First-principles data

| crystal | space group | system | method | CBM depth below vacuum [eV] |
|---|---|---|---|---|
| trigonal Ga2NP | P3m1 | (11-20) surface plane, 3.5 Å slab | GGA-PBEsol | 3.25 |
| rhombohedral Pb2SSe | R-3m | (11-20) surface plane, 4.2 Å slab | DFT-LDA | 3.34 |